First-principles data

Mo5TaTiW [No. 131] by MS1 (remark: doubtful: it includes the strain energy of another functional's geometry) -> energy of mixing from TaW2Mo5 and TaTi2Mo5 in the P42/mmc structure -35.51 meV/atom